DFT-r2SCAN predicts that the Cd-P pair (Cd(In)–P(In)) in zinc-blende InP (net charge +1 e) has a Bader atomic charge at a single P site (distance to defect centre: 1.3 Å) of -0.52 e, a Bader atomic charge at a single P site (distance to defect centre: 2.1 Å) of 0.07 e, an average net Bader charge of 2 phosphorus atoms at a distance of 3.0 Å from the defect centre of -0.55 e, an average net Bader charge of 2 phosphorus atoms at a distance of 3.3 Å from the defect centre of -0.81 e, an average net Bader charge of 2 indium atoms at a distance of 3.5 Å from the defect centre of 0.82 e and an average net Bader charge of 2 indium atoms at a distance of 3.6 Å from the defect centre of 0.82 e. DFT-r2SCAN predicts that P at an Ni site in a-Ni₆₀Nb₄₀ (site average) (remark: a learned potential made the glass) has a net atomic charge of P from Bader analysis of -1.08 e, a volume enclosed by the zero-flux surfaces around P of 15.6 Å³, a magnetic moment on P of 0 μB and a NN distance around P of 2.20 Å. DFT-r2SCAN gives P trapped at a vacancy of Ti in TiSi₂ (Cmcm) (phosphorus with 8 Si in its first coordination shell) a q_Bader(P) of -1.46 e and a phosphorus atomic volume V from Bader partitioning of 18.2 Å³. DFT-r2SCAN predicts that P on Nb's site in amorphous NbN (mean over sites) (remark: a learned potential made the glass) has a net atomic charge of P from Bader analysis of 0.99 e, a volume enclosed by the zero-flux surfaces around P of 12.0 Å³, a magnetic moment on P of 0 μB and a NN distance around P of 1.72 Å. DFT-r2SCAN gives an extra P atom in amorphous TaC (relaxed from the largest voids, mean over sites) (remark: a learned potential made the glass) a q_Bader(P) at the energy minimum of -0.36 e, a QTAIM atomic volume of P at the equilibrium position of 15.6 Å³, a m_P at the local minimum of 0 μB and a separation of the phosphorus atom from its closest neighbor in the relaxed state of 2.11 Å. DFT-r2SCAN predicts that P at an Ta site in a-Ta₅₀N₃₂O₁₈ (site average) (remark: a learned potential made the glass) has a net atomic charge of P from Bader analysis of -0.38 e, a volume enclosed by the zero-flux surfaces around P of 15.7 Å³, a magnetic moment on P of 0 μB and a NN distance around P of 1.91 Å. DFT-r2SCAN predicts that P on Ru's site in amorphous Ru72B28 (mean over sites) (remark: a learned potential made the glass) has a net atomic charge of P from Bader analysis of -0.14 e, a volume enclosed by the zero-flux surfaces around P of 12.4 Å³, a magnetic moment on P of 0 μB and a NN distance around P of 2.29 Å. DFT-r2SCAN predicts that diffusion of interstitial P in OsAl (Pm-3m) (highest-energy transition state of 3D migration, P with 3 Al and 6 Os neighbors, host Al off-site) has a q_Bader(P) of -0.78 e and a phosphorus atomic volume V from Bader partitioning of 13.1 Å³.